formula  symmetry  case  theory  remark  result
monoclinic Ga2O3  -  O vacancy defect, O site type: 4 × Ga at mean 2.01 Å, spin polarization 0 μB at q = +2 and 1 μB at q = +1, metastable minimum used for q = +1  r²SCAN  one charge is never the lowest (negative U); such energies were too low in their lab check  vertical electron photoionization energy of the defect in charge state +1 0.97 eV
rutile TiO2  P42/mnm  Ag on Ti's site, net spin 0 μB at charge +1 and 1 μB at charge 0  HISS  the same atoms are lower as another defect; depends on the cell's size; the host also self-traps holes; such values missed their lab check  vertical photoionisation energy for hole release from charge state +1 1.99 eV
beta-Si3N4  -  interstitial Ir atom, total magnetization (μB): 0 for q = -1, 1 for q = -2  r²SCAN  one charge is never the lowest (negative U); such energies were too low in their lab check  vertical electron photoionization energy of the defect in charge state -2 2.36 eV; vertical emission energy for radiative hole capture at charge state -2 2.63 eV
monoclinic HfO2  -  complex formed by an interstitial H atom and Sc incorporated on the Hf sublattice, total magnetization (μB): 1 for q = +1, 0 for q = 0  HISS  the host also self-traps holes; such values missed their lab check  vertical photoionisation energy for hole release from charge state +1 2.34 eV
HfSiO4  I41/amd, tetragonal  P incorporated on the Si sublattice, total magnetization (μB): 1 for q = -4, 0 for q = -5  HISS  it has rearranged away from the named sites; one charge is never the lowest (negative U); an unsure charge correction; such values missed their lab check  vertical electron photoionization energy of the defect in charge state -5 2.97 eV; vertical emission energy for radiative hole capture at charge state -5 5.23 eV
alpha-Al2O3  R-3c  Cr on Al's site, net spin 4 μB at charge -1 and 5 μB at charge -2  HISS  such values missed their lab check  vertical electron photoionization energy of the defect in charge state -2 2.77 eV; vertical emission energy for radiative hole capture at charge state -2 6.67 eV
Ge  -  substitutional Pt, total magnetization (μB): 1 for q = -1, 0 for q = -2  DD-r2SCAN  the spin is unsure; such values missed their lab check  vertical electron photoionization energy of the defect in charge state -2 0.12 eV; vertical emission energy for radiative hole capture at charge state -2 0.59 eV
bixbyite In2O3  Ia-3, cubic  Sc incorporated on the In sublattice, at the In site with 6 O neighbors (average distance 2.19 Å), spin moment 1 μB in the +1 charge state and 0 μB in the 0 charge state  DD-r2SCAN  the host also self-traps holes; such values missed their lab check  vertical photoionisation energy for hole release from charge state +1 1.99 eV
GaAs  -  As vacancy defect, total magnetization (μB): 0 for q = +1, 1 for q = 0  HSE  one charge is never the lowest (negative U); such energies were too low in their lab check  vertical electron photoionization energy of the defect in charge state 0 0.83 eV; vertical emission energy for radiative hole capture at charge state 0 0.52 eV
InGaZnO4  P2/m  P on O's site, with its cations ordered, on the O site with 2 Ga + 2 Zn neighbours at a mean 2.03 Å, net spin 1 μB at charge 0 and 0 μB at charge -1, in a metastable form at charge -1  r²SCAN  one charge is never the lowest (negative U); such energies were too low in their lab check  vertical electron photoionization energy of the defect in charge state -1 0.96 eV; vertical emission energy for radiative hole capture at charge state -1 0.83 eV
4H-SiC  P63mc, hexagonal  interstitial N atom, overall spin moment 1 μB when the defect charge is 0, 0 μB when it is -1, metastable arrangement when it is 0  HSE  such energies were too low in their lab check  vertical electron photoionization energy of the defect in charge state -1 2.42 eV; vertical emission energy for radiative hole capture at charge state -1 0.72 eV
HfZrO4  Pc  Co on Hf's site, net spin 2 μB at charge +1 and 3 μB at charge 0, in a metastable form at charge 0  r²SCAN  the same atoms are lower as another defect; a lower electronic state was found; the host also self-traps holes; such energies were too low in their lab check  vertical photoionisation energy for hole release from charge state +1 1.64 eV
Si2N2O  Cmc21  vacancy of Si, net spin 0 μB at charge -2 and 1 μB at charge -3, in a metastable form at charge -3  r²SCAN  a lower electronic state was found; such energies were too low in their lab check  vertical electron photoionization energy of the defect in charge state -3 4.36 eV; vertical emission energy for radiative hole capture at charge state -3 1.27 eV
hexagonal La2O3  P-3m1, trigonal  Zn incorporated on the La sublattice, total magnetization (μB): 1 for q = -2, 0 for q = -3  DD-r2SCAN  one charge is never the lowest (negative U); such values missed their lab check  vertical electron photoionization energy of the defect in charge state -3 2.67 eV
monoclinic ZrO2  P21/c, monoclinic  Si incorporated on the Zr sublattice, overall spin moment 0 μB when the defect charge is 0, 1 μB when it is -1, metastable arrangement when it is 0  HISS  such values missed their lab check  vertical electron photoionization energy of the defect in charge state -1 3.20 eV
α-quartz SiO2  -  interstitial Pt atom, overall spin moment 1 μB when the defect charge is -1, 0 μB when it is -2, metastable arrangement when it is -2  HSE  one charge is never the lowest (negative U); such energies were too low in their lab check  vertical electron photoionization energy of the defect in charge state -2 2.94 eV; vertical emission energy for radiative hole capture at charge state -2 4.89 eV
wurtzite AlN  P63mc  Ge on Al's site, net spin 1 μB at charge 0 and 0 μB at charge -1  DD-r2SCAN  one charge is never the lowest (negative U); such values missed their lab check  vertical electron photoionization energy of the defect in charge state -1 3.22 eV; vertical emission energy for radiative hole capture at charge state -1 3.43 eV
diamond (C)  -  substitutional As, total magnetization (μB): 0 for q = +1, 1 for q = 0  r²SCAN  depends on the cell's size; such energies were too low in their lab check  vertical electron photoionization energy of the defect in charge state 0 0.10 eV; vertical emission energy for radiative hole capture at charge state 0 4.26 eV
diamond cubic Si  Fd-3m  Sn on Si's site next to interstitial Si, net spin 0 μB at charge +2 and 1 μB at charge +1  r²SCAN  one charge is never the lowest (negative U); such energies were too low in their lab check  vertical electron photoionization energy of the defect in charge state +1 0.59 eV; vertical emission energy for radiative hole capture at charge state +1 0.18 eV